InGa3S4, sheet / PBEsol / mean distance to the nearest neighbour: 2.365 Å / height between the outermost atoms: 4.908 Å / lattice constant a: 3.641 Å / lattice constant b: 6.319 Å / mean distance from In to its 4 nearest neighbours: 2.511 Å / mean distance from Ga to its 4 nearest neighbours: 2.395 Å
rhombohedral NiFe [R-3m], (10-10)-oriented surface, film thickness 5.1 Å / PBE / mean distance to the nearest neighbour: 2.450 Å / distance between the film's outermost nuclei: 4.197 Å / shortest distance between two atoms: 2.433 Å
monoclinic Au2Cu5 [C2/m], (100)-oriented surface, film thickness 8.7 Å / PBEsol / mean distance to the nearest neighbour: 2.526 Å / distance between the film's outermost nuclei: 7.838 Å / shortest distance between two atoms: 2.484 Å
rhombohedral Ti4CN3 [R-3m], (11-20)-oriented surface, film thickness 7.5 Å / PBE / mean distance to the nearest neighbour: 2.036 Å / distance between the film's outermost nuclei: 6.123 Å / shortest distance between two atoms: 1.977 Å
AgCuNiSn [F-43m], (110) surface, 4.4 Å film / PBEsol / mean distance to the nearest neighbour: 2.575 Å / distance between the film's outermost nuclei: 2.792 Å / shortest distance between two atoms: 2.540 Å
Ni2SeTe [P4mm], sheet, 2 layers / PBE+D3(BJ) / mean distance to the nearest neighbour: 2.397 Å / height between the outermost atoms: 8.694 Å / mean spacing of the layers: 5.437 Å
hexagonal tantalum mononitride [P-6m2], (11-20)-oriented surface, film thickness 7.3 Å / LDA / mean distance to the nearest neighbour: 2.116 Å / distance between the film's outermost nuclei: 5.633 Å / shortest distance between two atoms: 2.030 Å
As4S3Se3 [Cm], sheet, 1 layer / PBE+D3(BJ) / mean distance to the nearest neighbour: 2.436 Å / height between the outermost atoms: 5.692 Å / lattice constant a: 3.657 Å / lattice constant b: 9.168 Å